{"compound": "MnAl (manganese aluminum)", "space_group": "P4/mmm", "system": "Bi-for-Mn substitution, 12.5% Bi-doped", "method": "PBEsol+DMFT", "largest persistent d-electron local moment in the paramagnet [μ_B]": 2.546, "maximum equal-time d-shell moment [μ_B]": 2.941}
{"compound": "Au2Ti", "space_group": "I4/mmm", "method": "PBEsol+DMFT", "largest persistent d-electron local moment in the paramagnet [μ_B]": 0.429, "maximum equal-time d-shell moment [μ_B]": 1.687}
{"compound": "FeSc5", "space_group": "C2/m", "method": "PBEsol+DMFT", "largest persistent d-electron local moment in the paramagnet [μ_B]": 0.185, "maximum equal-time d-shell moment [μ_B]": 1.688, "quasiparticle mass enhancement": 1.040}
{"compound": "Ta3Mo", "space_group": "P21/m", "system": "(010) surface, 9.2 Å film", "method": "PBEsol+DMFT", "largest persistent d-electron local moment in the paramagnet [μ_B]": 0.101, "maximum equal-time d-shell moment [μ_B]": 1.758, "quasiparticle mass enhancement": 1.022}
{"compound": "ZnCo2Y6", "space_group": "Immm", "method": "PBEsol+DMFT", "largest persistent d-electron local moment in the paramagnet [μ_B]": 0.157, "maximum equal-time d-shell moment [μ_B]": 1.420}
{"compound": "GaCo4V2Mn", "space_group": "I4mm", "method": "PBEsol+DMFT", "largest persistent d-electron local moment in the paramagnet [μ_B]": 3.321, "maximum equal-time d-shell moment [μ_B]": 3.530}
{"compound": "NiZn3O4", "space_group": "Cmmm", "method": "PBEsol+DMFT", "remark": "not the ground state", "largest persistent d-electron local moment in the paramagnet [μ_B]": 1.889, "maximum equal-time d-shell moment [μ_B]": 1.917}
{"compound": "CuAu-type IrNb", "system": "Al-for-Nb substitution, 12.5% Al-doped", "method": "PBEsol+DMFT", "largest persistent d-electron local moment in the paramagnet [μ_B]": 0.075, "maximum equal-time d-shell moment [μ_B]": 1.713}